Computed values

When a Ga atom (neighbours O at 1.86, 1.87, 1.92 and 1.93 Å; H at 1.74 Å; nearest metal Ga at 2.89 Å; 1.74 Å from the defect) at an O vacancy holding one H (charge 0; as H on metal; the missing O was bonded to 2 Ga and 2 Zn; nearest metals Zn at 1.8 Å, Ga at 1.9 Å, Ga at 2.0 Å, Zn at 2.2 Å and Ga at 3.3 Å) in amorphous Ga-Zn mixed oxide with a molar Ga-to-Zn ratio of 5:1 is calculated with HSE06 on r2SCAN geometries (remark: not checked against measurements; a learned potential made the glass; it may ionize in a larger cell; this method's Ga and In couplings were 30 to 70% too small in two measured radicals; the isotropic part lacks core polarization; this form is never the stable one in HSE06), the ⁶⁹Ga isotropic hyperfine coupling constant is 218 MHz, the principal value of A(⁶⁹Ga) with the smallest magnitude is 206 MHz, the intermediate-magnitude principal component of the gallium-69 hyperfine interaction is 208 MHz and the largest-magnitude principal value of the ⁶⁹Ga hyperfine tensor is 241 MHz.

When H2 adsorbed on the silicon-terminated (112) face of tetragonal WSi2 already covered with 9.6 nitrogen atoms per square nanometer (1.24 nm² of surface per periodic cell) is calculated with rev-vdW-DF2 (remark: the surface itself rearranges; the layer rearranges into a lower form than its reference; may include a further rebuilding of the surface), the net Bader charge of the adsorbate is -0.01 e, the work function change upon adsorption, ΔΦ is 0.00 eV and the highest harmonic wavenumber of the adsorbate is 4243 cm⁻¹.

When the band of the antisymmetric Si-H stretch of SiH3 bonded to Si (2 modes per cell) at the reacting site after the step SiH3CH3(g) → SiH3* + CH3* (at the two atoms of one dimer (bare Si and bare Si)) on (001) face of silicon (2×1 structure, rest of the surface covered with H) (cell covering 2.4 square nanometres) is calculated with r2SCAN+rVV10 (remark: the product may have lower forms), the lower end of the band's harmonic frequency range is 2201 cm⁻¹ and the harmonic vibrational frequency of the band's highest mode is 2211 cm⁻¹.

We ran DFT (r2SCAN) on O-doped SiGe (F-43m, 7.3×10²⁰ cm⁻³, 3.12% of Ge sites substituted) (ordered alloy, periodic array of neutral dopants, at the undoped r2SCAN lattice, site symmetry mm2) (remark: not checked against measurements) and found that its lattice strain Δa/a_0 normalised by the number of dopant atoms per unit volume is -4.55 Å^3 and its calculated band gap change due to dopant-induced lattice strain alone is -0.015 eV.